## Ca4PSbO (I4mm, no. 107)
r2SCAN results
harmonic mean of the directional hole effective masses: 0.371 mₑ

## Al4PN3 (Pm-3m, no. 221)
HSE06 results
harmonic mean of the directional hole effective masses: 0.420 mₑ
shear modulus (VRH average): 166.6 GPa
Young's modulus (Voigt–Reuss–Hill average): 392.5 GPa
highest phonon frequency at q = 0 for the cell used in the calculation: 719.2 cm-1
Poisson's ratio (Voigt–Reuss–Hill average): 0.178
polycrystalline P-wave velocity: 10.80 km/s

## Sn2Ir3Ti3Li3Si (Imm2, no. 44)
AM05 results
remark: doubtful
harmonic mean of the directional hole effective masses: 0.845 mₑ

## BAlIn2N3P (Amm2)
r2SCAN+rVV10 results
harmonic mean of the directional hole effective masses: 0.506 mₑ
mixing energy relative to BAl3N3P and BIn3N3P in the Amm2 structure: 61.59 meV/atom

## Sn2ZnBeAs4 (I-4, no. 82)
HSE12 results
harmonic mean of the directional hole effective masses: 0.163 mₑ

## HgZnTeSe (Cm, no. 8)
mTASK results
harmonic mean of the directional hole effective masses: 0.185 mₑ

## Zn2CdMg3Se6 (P3m1, no. 156)
r2SCAN results
harmonic mean of the directional hole effective masses: 0.503 mₑ

## RbPN2 (Fd-3m, no. 227)
rVV10 results
remark: doubtful
harmonic mean of the directional hole effective masses: 0.745 mₑ

## PbCaSr2Te4 (P2/m, no. 10)
LAK results
harmonic mean of the directional hole effective masses: 0.880 mₑ

## PtSn2HfS8 (C2/m, no. 12)
r2SCAN results
harmonic mean of the directional hole effective masses: 0.968 mₑ

## ThSrF6 (Fm-3m, no. 225)
optB86b-vdW results
remark: doubtful
harmonic mean of the directional hole effective masses: 1.874 mₑ

## AuSeO3 (P-1)
LDA+U results
remark: doubtful
harmonic mean of the directional hole effective masses: 0.836 mₑ